First-principles data

Compound & Space group & System & Functional & WF [eV] & measured \\
\hline
BaB$_{6}$ & Pm$\bar{3}$m & (110)-oriented surface, slab thickness = 12.0 Å & vdW-DF3-opt1 & 4.81 & BaB6 (Pm-3m): work function = 3.45 eV (Richardson work function, thermionic emission) \\